{"formula": "orthorhombic CaThSi2 (calcium thorium silicide)", "sg": "Pmmn, No. 59", "xc": "r2SCAN+rVV10", "density [g/cm³]": 5.75, "energy above competing phases [meV/atom]": 39, "cohesive energy [eV/atom]": 5.19, "states at Fermi level [per eV per atom]": 0.60}
{"formula": "Zn on As on 2-plane Si on GaP(110)", "xc": "DFT-PBEsol", "log10 of the density of mid-gap states [per eV and cm²]": 13.61, "work of separation [J/m²]": 0.972}
{"formula": "tetragonal EuScSb (europium scandium antimonide)", "sg": "I4/mmm, No. 139", "xc": "r2SCAN+rVV10", "volume [Å³ per atom]": 28.1}
{"formula": "anti-ThCr2Si2-type La2BiO2", "xc": "r2SCAN+rVV10", "volume [Å³ per atom]": 23.3}
{"formula": "Ni3GaAl2", "sg": "P-3m1", "case": "interstitial H", "xc": "DFT (r2SCAN)", "binding energy of one added H atom [eV]": -0.80, "volume that one added H atom takes up [Å³]": 3.4, "change of the cell's net moment with one H atom added [μB]": 0.00}
{"formula": "BaTa2O3(AsO4)2", "sg": "R32", "xc": "DFT-PBEsol", "formation energy [eV per atom]": -2.29}
{"formula": "CrB-type ThIr", "xc": "DFT-PBEsol", "formation energy [eV per atom]": -0.93}
{"formula": "WSe2: monolayer WSe2 with 2 Nb added, and 1 Se and 2 W removed, structure b3330d", "xc": "PBEsol", "energy from the start [eV]": -0.08}